DFT results

amorphous La2Si2O7, reaction La-O + H2 → La-H + H-O of one molecule with one La-O bond, at one 2.36 Å bond picked for a low transition state and for a low product, with the attacked La bonded to 7 O, and the leaving O to 3 La at angles of 109° and 110° to the bond by r2SCAN on r2SCAN+rVV10 geometries (remark: barely checked against measurements; a learned potential made the glass; probably about 0.2 eV too low, to judge by coupled cluster on molecules; the search is unsure in glasses with a metal; the attacked bond doesn't fully break) -> energy of the transition state with respect to the separated reactants (free molecule and glass) 0.47 eV
V_O near the Al2O3/Ge(001) interface, 0.4 Å into the amorphous Al2O3 from interface 1, the upper (001) face of Ge against Al2O3, at a site bonded to 1 Al + 2 Ge by HISS (remark: one site in one model; includes a wider rearrangement of the stack; the carrier is trapped on other atoms nearby; its rebonding leaves an atom further out short of a bond; not converged with the cell's size; the same calculation in HSE06 missed its lab check) -> effective correlation energy U (negative for negative-U behavior), charge state -1 -0.93 eV
near-interface C adatom dangling bond over second-layer C, 3 × Si back bonds, nitrided SiO2 on polar 4H-SiC, 0.5 Å into the amorphous SiO2 from interface 1, the Si face, (0001), of 4H-SiC against nitrided SiO2, total charge +1, reaction: C-H → bare C + H in a nearby bond by DFT (r2SCAN) (remark: one path at one site in one model; the bonds that change differ from those named; an end point may not be fully relaxed; the same calculation in HSE06 missed its lab check) -> energy of the initial state relative to the neutral passivated site alone and a hole at the valence edge of 4H-SiC 0.47 eV
Sn_6/β-Si3N4(0001) (bare surface), unreacted with the surface by r2SCAN+rVV10 (remark: this method missed its lab check; the surface is metastable, as it has a lower form) -> energy of the heaped or upright form relative to the flat-lying form 1.70 eV
(100) surface of Si0.5Ge0.5 with each dimer capped by OH at silicon and H at germanium, the groups alternating sides along the row, surface O atom (bonded to H, and to Si of the adsorbate; donating an H bond to O; 0.2 Å above the adsorbate-free surface's top heavy atom) beside reacted SiHMe3 (split into C3H10OSi (with OH from the slab, with no bond to the surface) and H (on Si)), coverage 0.82 per nm² by r2SCAN ΔSCF on r2SCAN+rVV10 geometries (remark: its lab check passed, but had no case like this; one random arrangement of the alloy; other products may be lower) -> EB(O 1s) (adsorbate-free surface E_vac = 0, calibrated to one experimental line) 535.95 eV
aqueous [RuO(SO4)(H2O)4], octahedral, triplet, ligand bound by 1 sulfuryl O; ligand, in any protonation state: sulfate by B3LYP-D4/C-PCM with no outer waters -> Ru–O_sulfuryl distance 2.038 Å, Ru–O_oxo distance 1.745 Å, shortest bond distance between ruthenium and an aqua ligand 2.078 Å, length of the longest ruthenium–water bond 2.203 Å
nickel monosilicide (NiSi) (space group Pnma), Hf diffusing by the vacancy mechanism, on Ni's site, paired with a vacancy of Ni, axes b < a < c by RPBE on r2SCAN geometries (remark: not checked against measurements; the host rearranges differently round the pair and the lone vacancy) -> solute–vacancy binding energy (positive = attractive) 0.64 eV
ScF3(100) surface at a six-coordinate site, reaction Sc(NH3)* + 3 F* → Sc vacancy + ScF3(NH3)(g) at a top Sc atom (originally bonded to 6 F), 1.62 nm² cell by RPBE//r2SCAN+rVV10 (remark: not checked against measurements; a state may be metastable; includes a rearrangement of the surface; the vacancy's form may be peculiar to r2SCAN+rVV10) -> energy cost of releasing the etch product from the surface into the gas phase 3.75 eV
non-crystalline In–Ga–Zn oxide with [In]:[Ga]:[Zn] = 3:1:1, In atom (with a share of the trapped electrons; neighbours O at 2.11, 2.16, 2.16 and 2.20 Å; nearest metal Zn at 2.58 Å; 2.67 Å from the defect) at interstitial H (charge -1; as a hydroxyl; nearest metals Ga at 2.5 Å, In at 2.6 Å, In at 2.7 Å, Zn at 2.8 Å and In at 2.8 Å) by HSE06 on r2SCAN geometries (remark: such values missed their lab check, which had only other elements; a learned potential made the glass; it may ionize in a larger cell; metals trap two of the electrons, and in HSE06 such forms are almost never as stable as charge +1; the sign means little, as η is near 1) -> ¹¹⁵In NQCC (C_Q) 174 MHz, EFG asymmetry parameter η 0.97
a shorted capacitor of wurtzite AlN (0001) between Ti-ended TiN(111) electrodes, 8 cation planes thick, rock-salt TiN strained to fit the film, abrupt single-domain model, with 1/3 N removed for each outermost cation at its top interface by TASK on r2SCAN+rVV10 geometries (remark: not checked against measurements; sensitive to spin; such voltages were far off in lab checks, mostly with the wrong sign) -> built-in bias Vbi (TE minus BE electron barrier, D = 0) -0.74 V
cleavage of the Si–Ge bond by aqueous F⁻ in the Si(OH)3-Ge(GeH3)3 cluster model of SiGe, 3 further explicit waters, etchant at 1 mol/L, associative path by LC-ωPBE-D3(BJ)/SMD//B3LYP-D4 (remark: this method missed its lab check) -> free energy of the pre-reaction complex with respect to the isolated reactants at 25 °C 18.4 kJ/mol, Gibbs free energy of the first transition state (Si-F bond formation) relative to the separated reactants at 25 °C 47.2 kJ/mol, ΔG of the first intermediate (adduct) vs. separated reactants at 25 °C 36.4 kJ/mol, ΔG(isolated reactants → transition state 2) for cleavage of the Si–Ge bond at 25 °C 45.6 kJ/mol, G_rel of intermediate 2 after bond scission and attachment of a new group to the center (25 °C, reference: separated reactants) 15.1 kJ/mol, free energy of the H-transfer transition state TS3 relative to the isolated reactants at 25 °C 34.0 kJ/mol
B3 aluminium arsenide, Te–vacancy defect pair (Te_As–V_As), in its lowest form at each charge by DFT (r2SCAN) (remark: not checked against measurements) -> lowest eigenvalue of the elastic dipole tensor in charge state 0 (positive for lattice expansion) -11.2 eV, intermediate principal elastic dipole component, charge 0 (sign convention: positive = expansive) -9.0 eV, maximum eigenvalue of the elastic dipole tensor Pij for q = 0 (positive = expansive) 3.2 eV
hydrolysis of the Si–H bond of the silicon cluster model Si(SiH3)3-H in water, 6 further explicit waters, in pure water, direct path with no adduct by ωB97M-V/SMD//B3LYP-D4 (remark: this method missed its lab check) -> electronic energy of the pre-reaction complex with respect to the separated reactants -25.5 kJ/mol, electronic energy of the transition state relative to the separated reactants, Si-O forms, Si-H breaks and 4 H transfers 101.5 kJ/mol, ΔEel(separated reactants → product complex) -40.4 kJ/mol
clean (110) face of GaAs, reaction PH3(g) → PH2* + H* (dissociative adsorption; PH2 goes to the In atom and H to the As atom) at two bonded surface atoms (bare In and bare As), 1.35 nm² cell by transition-state theory on ωB97M-V//r2SCAN+rVV10 (remark: r2SCAN+rVV10 missed its lab check on barriers) -> log10 of the reaction rate per free site in s⁻¹ from the gas at 1 Torr and 400 °C -5.1, log10 of the reaction rate per free site in s⁻¹ from the gas at 1 Torr and 550 °C -3.6, log10 of the reaction rate per free site in s⁻¹ from the gas at 1 Torr and 700 °C -2.6
otherwise clean Ge(111)-(2×2) with adatoms, reaction F* + H* → HF(g) (recombinative desorption) at an adatom and the nearest rest atom (Ge-F and Ge-H), 1.66 nm² cell by rev-vdW-DF2//r2SCAN+rVV10 (remark: not checked against measurements) -> energy of reaction to the separated products 0.87 eV, pre-desorption reaction energy (to adsorbed products) 0.61 eV, energy needed to release the adsorbed product into the gas phase 0.26 eV
surface of amorphous InGaZnO4, initially bare, with 0.9 HCl per nm² added, recoil ejection of Cl from the surface, kick along the outward normal to the Cl atom, which has 2 Cl-Zn bonds to the surface and is outermost, 1.16 nm² cell at 0 K, one trajectory after a recoil of 4.865 eV by r2SCAN molecular dynamics (remark: the fragment may still share charge with the slab where its flight was stopped; a learned potential made the glass) -> increase in potential energy at t = 10.3 fs 0.65 eV, increase in potential energy at t = 22.3 fs 1.72 eV, increase in potential energy at t = 34.3 fs 2.54 eV, increase in potential energy at t = 50.8 fs 3.22 eV, increase in potential energy at t = 68.8 fs 3.58 eV, increase in potential energy at t = 89.8 fs 3.66 eV